Computed values

LC-ωPBE run on orthorhombic SnGe in Imm2 finished: cell volume per atom = 27 A^3/atom
DFT (r2SCAN) run on rhombohedral LaIrH6 in R-3m finished: wavenumber of the lowest-lying optical phonon at the Brillouin zone centre (negative if imaginary) = 69.16 cm⁻¹, direction-averaged optical dielectric constant = 6.154, directionally averaged long-wavelength refractive index = 2.481, ne − no = 0.030